Computed values

[PBEsol] Na2NiCl4 in I4_1/amd, #141 (remark: doubtful: the average over energy may be far from the value at the Fermi level itself, and can even change the other way): electronic density of states near the Fermi level (within about 0.4 eV) = 0.536 states/eV per atom
[PBEsol] Sr5Bi3 in P63/mcm, -0.75% uniaxial strain along [11-20]: electronic density of states near the Fermi level (within about 0.4 eV) = 0.320 states/eV per atom, strain energy Es = 0.453 meV atom⁻¹, uniaxial stress (+ tensile, − compressive) = -0.504 GPa
[r²SCAN] Au3CuSn4 in Pmma, #51, uniaxially strained by +3% along [001], zero transverse strain: electronic density of states near the Fermi level (within about 0.4 eV) = 0.354 states/eV per atom
[PBE] LiCo6B4 in P-6m2, #187 (remark: doubtful: the average over energy may be far from the value at the Fermi level itself, and can even change the other way): electronic density of states near the Fermi level (within about 0.4 eV) = 0.807 states/eV per atom